Computed values

According to r2SCAN, ZrCdGa₂ (space group #123) has a lowest Γ-point phonon frequency excluding acoustic modes (imaginary reported as negative) of 110.1 cm⁻¹.